First-principles data

Q: What does HSE06 hybrid DFT give for Sn4TeSeS6 (R3m)?
A: The E_mix (ref. Sn2SeS3 and Sn2TeS3, both R-3m) is 3.933 meV atom⁻¹ and the hole effective mass (harmonic mean over directions) is 0.938 m_e.